crystal, theory, result
a Σ13(510) grain boundary in Mo with O for its roomy atom, DFT-r2SCAN, segregation energy per defect -0.81 eV; grain boundary excess volume 1.26 angstrom
O/Mo(110) system after a total O2 exposure of 1 L at T = 450 K, the mean of r²SCAN and BEEF-vdW, "E_ads of the last O atoms -4.27 eV; E_ads,avg(O) -4.19 eV"
chemisorbed O on 1 ML Re/Mo(110) strained by +1%, "r²SCAN (our DFT code, cutoff ev: 700, free layers: 2, k points: 12, layers: 4)", "ΔE_ads(O, 1/2 → 1 ML) -2.98 eV"
"a Σ27(115) grain boundary in Cu with S for its roomy atom, in a 2-fold cell", "r²SCAN (our DFT code, on a learned potential's structure, grain ang: 13.5, mesh ang: 32, relaxed ang: 9)", segregation energy per defect -0.65 eV; interfacial energy of the grain boundary 0.48 J m-2
oxygen adsorbed on a single atomic layer of niobium on tungsten (110), "r²SCAN (VASP, free layers: 2, k points: 12, layers: 4)", "adsorption energy E_ads of O at 1/4 monolayer -5.06 eV; incremental adsorption energy of O from 1/4 to 1/2 ML coverage -4.63 eV; ΔE_ads(O, 1/2 → 1 ML) -3.74 eV"
"Al for Si in plane 3 (site 1, with 3 Ge and 1 Si as neighbours) at a contact of amorphous Ti0.50(Si,Ge)0.50 on Si0.5Ge0.5, sample 4", HSE06 + SOC, "segregation energy E_seg from the bulk -0.85 eV; change in electron barrier height (ΔΦB,n) 0.347 eV"
"B substituting for Ge in plane 4 (site 3, 2 Ge and 2 Si neighbors) at the a-Ti0.50(Si,Ge)0.50/Si0.5Ge0.5 interface, sample 1", HSE06 + SOC, "segregation energy E_seg from the bulk -0.4 eV; change in electron barrier height (ΔΦB,n) 0.950 eV"
oxygen on a monolayer of Mo on Ag(111), "r²SCAN (VASP, four layers)", adsorption energy E_ads of O at 1/4 monolayer -4.83 eV; ΔWF at 1/4 ML coverage -0.57 eV
Cu Σ13(510) GB (configuration 2), "r²SCAN (CP2K, on a learned potential's structure, f shell: True, mesh ang: 28, transmission mesh ang: 130)", GB resistance-area product (RA) 0.148 fΩ m²
Al(CH3) insertion step at the H3Si–GeH3 bond, CCSD(T) at the basis limit, barrier to insertion 68.17 kJ/mol; reaction energy ΔE -121.57 kJ/mol; singlet–triplet gap of the inserting species 205.22 kJ/mol
"a Σ27(552) grain boundary in Mo, second form, with C in hole 2 and C for its roomy atom", "r²SCAN (our DFT code, on a learned potential's structure, mesh ang: 28, transmission mesh ang: 130)", GB resistance-area product (RA) 1.058 fΩ m²
chemisorbed O on 1 ML Co/Ni(111) strained by -2%, "HSE06 (VASP, free layers: 2, layers: 4)", "ΔE_ads(O, 1/2 → 1 ML) 0.28 eV"
O* on +2.2%-strained Pd/Pd/Pt(111), the mean of r²SCAN and BEEF-vdW, "adsorption energy E_ads of O at 1/4 monolayer -1.42 eV; incremental adsorption energy of O from 1/4 to 1/2 ML coverage -0.83 eV; ΔE_ads(O, 1/2 → 1 ML) 0.33 eV; ΔWF at 1/4 ML coverage 0.52 eV; surface-normal vibrational wavenumber of O at 1/4 ML 405 cm-1; energy change on swapping the surface and subsurface layers under oxygen 0.00 eV/atom"
"In for Si in plane 1 (site 1, with 3 Ti and 3 Si as neighbours) at a contact of amorphous Ti0.50Si0.50 on Si, sample 11", a tunnelling model on HSE06 + SOC, base-10 logarithm of the contact resistivity in Ω·cm² -8.54
"boron dopant replacing silicon at film site 12, next to 4 Ti and 4 Si atoms, in sample 1 of an amorphous Ti0.33Si0.67 contact to silicon", DFT-r2SCAN, ΔV (doped − undoped) -6.73 Å^3; energy retained once the dopant has been removed 0.0012 eV; magnitude of the volume change remaining once the dopant is removed 0.16 Å^3
O on Ru(0001) under +2% strain, the mean of r²SCAN and BEEF-vdW, "adsorption energy E_ads of O at 1/4 monolayer -3.00 eV; incremental adsorption energy of O from 1/4 to 1/2 ML coverage -2.31 eV; ΔE_ads(O, 1/2 → 1 ML) -1.82 eV; ΔWF at 1/4 ML coverage 0.25 eV; surface-normal vibrational wavenumber of O at 1/4 ML 459 cm-1; energy change on swapping the surface and subsurface layers under oxygen 0.00 eV/atom"
"H migration along the Si⁰-Si¹⁺-O pathway at a thick Si(001)/SiO2 interface (model H, entry 29, Si-Si bond length 2.36 Å, Si-O-Si bond angle 145°)", "HSE06 (CP2K, on relaxed structures, arrangements: 3)", E_form vs. the atom in crystalline Si 0 eV
chemisorbed O on 1 ML Re/Os(0001) strained by +3%, "r²SCAN (VASP, free layers: 3, k points: 12, layers: 7)", adsorption energy E_ads of O at 1/4 monolayer -3.87 eV; ΔWF at 1/4 ML coverage -0.09 eV
a Σ5(310) grain boundary in Rh with B in hole 1, "LDA (VASP, on a learned potential's structure, mesh ang: 32)", segregation energy per defect -1.41 eV; interfacial energy of the grain boundary 0.73 J m-2
a (10-11) grain boundary in Ru with O in hole 2 and O for its tight atom, "r²SCAN (VASP, on a learned potential's structure, cutoff ev: 450, mesh ang: 32, semicore: True)", segregation energy per defect -1.81 eV; interfacial energy of the grain boundary -3.81 J m-2
"N migration along Si¹⁺–Si¹⁺–O at the Si(111)/SiO2 interface (model B, entry 25, Si–Si distance 2.36 Å, Si–O–Si angle 134°)", "r²SCAN (VASP, relaxed, arrangements: 3, test path: True)", migration barrier 5.51 eV
O-covered Co monolayer on Co/Cu(111), BEEF-vdW (VASP), adsorption energy E_ads of O at 1/4 monolayer -2.47 eV
a Σ11(332) grain boundary in Cu with S in hole 1 and C in hole 3 and its roomy atom taken out and S for its tight atom, DFT-r2SCAN, segregation energy per defect -0.462 eV; interfacial energy of the grain boundary 0.428 J m-2; grain boundary excess volume 1.47 angstrom; GB resistance-area product (RA) 1.115 fΩ m²
O2 on an adsorbate-free platinum monolayer supported on the iridium (111) surface, HSE06 (VASP), ΔE‡(O2 dissociation) 1.05 eV; dissociative chemisorption energy ΔE_diss of O2 -0.93 eV; Φ before O2 adsorption 5.61 eV